First-principles data

Task: estimate the r2SCAN+rVV10 result for the reaction Sb(CH3)3(g) → Sb(CH3)2* + CH3* (dissociative adsorption; Sb(CH3)2 goes to the Sb atom and CH3 to the Al atom) at two bonded surface atoms (bare Al and bare Sb) on clean AlSb (110) (1.61 nm² simulation cell).
Answer: Bader partial charge of the reacting aluminum atom at the transition state 1.96 e and Bader partial charge of the reacting carbon atom at the transition state -0.74 e

Task: estimate the r2SCAN+rVV10 result for the reaction O-H* + O-AlCl2* → (O)2AlCl* + HCl (later ligand exchange; following O-H* + AlCl3 → O-AlCl2* + HCl; the grafted Al is bonded to one O and two OH of the surface) on amorphous Ta2O5 with 4.7 OH per nm² (1.27 nm² cell) (remark: one patch of a glass that a learned potential made).
Answer: Bader partial charge of the reacting aluminum atom at the transition state 2.55 e and Bader partial charge of the reacting chlorine atom at the transition state -0.50 e